First-principles data

[Cu(C₇H₅O₂)(H₂O)₅]+ (solvent: water), octahedral, doublet, ligand bound by 1 carboxyl O; ligand, in any protonation state: benzoate by B3LYP-D4/C-PCM with no outer waters => Cu–O(carboxyl) bond length 1.954 Å, shortest Cu–OH2 bond length 2.026 Å, longest Cu–O(aqua) distance 2.367 Å